Calculated properties

Formula	Space group	Case	Method	Remark	Result
cubic BAs	F-43m	Sb on B's site, net spin 0 μB at charge +2 and 1 μB at charge +1	DD-r2SCAN	-	(+1/+2) CTL above the VBM 0.99 eV; (+1/+2) CTL below the CBM 0.89 eV
monoclinic zirconia	P21/c	Pb_Zr defect, net spin moment: 1 μB for charge -1, 0 μB for charge -2	HISS	one charge is never the lowest (negative U); this method missed its lab check	(-2/-1) CTL above the VBM 3.46 eV; (-2/-1) CTL below the CBM 2.68 eV
diamond cubic silicon	Fd-3m	Cr_i–Zn_Si center, net spin moment: 4 μB for charge 0, 5 μB for charge -1	DFT-r2SCAN	this method missed its lab check	acceptor ionization energy (-1/0) 0.66 eV; (-1/0) CTL below the CBM 0.11 eV
B-Ta2O5	C2/c	Pd on Ta's site	r2SCAN with HSE06 band edges	less sure for a partly filled d or f shell; an unsure finite-size correction; the host's gap is unsure	(-5/-3) CTL above the VBM 4.28 eV; (-5/-3) CTL below the CBM 0.46 eV
AlGaSb2	P-4m2	Li_Ga defect, alloy with an ordered atomic arrangement	DD-RSH-CAM	spin-orbit coupling matters here, and is left out; may be too deep	(-2/-1) CTL above the VBM 0.47 eV; (-2/-1) CTL below the CBM 0.69 eV
α-calcium fluoride	-	La_Ca defect, net spin moment: 0 μB for charge -1, 1 μB for charge -2	DFT-HSE06	-	(-2/-1) CTL above the VBM 9.34 eV; (-2/-1) CTL below the CBM 0.10 eV
4H-silicon carbide	-	V_Si–C_Si center, h and k Si sites, moment 0 μB for q = 0 and 1 μB for q = -1, metastable structure for q = -1	DD-r2SCAN	the spin is unsure; may be a broken-symmetry spin state	acceptor ionization energy (-1/0) 1.77 eV; (-1/0) CTL below the CBM 1.73 eV
BN (boron nitride)	F-43m	V_N–Mg_B center, ground-state structure at each charge state q	DFT-HSE06	not checked against measurements	acceptor ionization energy (-1/0) 4.62 eV; pressure derivative of the (0/-1) level position above the valence-band maximum 2 meV/GPa; shift per unit pressure of the (0/-1) trap depth measured from the conduction band edge, EC − ET 1 meV/GPa
PbZrO3 (lead zirconate)	Pbam	K_Zr defect	DFT-HSE06	the host's gap is unsure	(-3/-1) CTL above the VBM 0.91 eV; (-3/-1) CTL below the CBM 3.02 eV
ZrSiO4 (zirconium silicate)	I41/amd	Al_i defect	DFT-HSE06	a lower state may be missing; the host's gap may be too narrow; this method missed its lab check	(+1/+3) CTL above the VBM 4.81 eV; (+1/+3) CTL below the CBM 1.64 eV; (0/+1) CTL above the VBM 5.49 eV; donor ionization energy (0/+1) 0.97 eV
interstitial Ti in amorphous Si3N4	-	most stable site in each amorphous cell, cell-averaged	r2SCAN+rVV10 on r2SCAN geometries	not checked against measurements; a learned potential made the glass; the guest binds to a flaw of the glass in some cells	(0/+1) CTL above the VBM 1.77 eV
wurtzite cadmium selenide	-	I_Se defect	r2SCAN+rVV10 with HSE06 band edges + a hydrogenic model with r2SCAN's band mass	spin-orbit coupling matters here, and is left out; this method missed its lab check	(0/+1) CTL above the VBM 1.57 eV; donor ionization energy (0/+1) 0.02 eV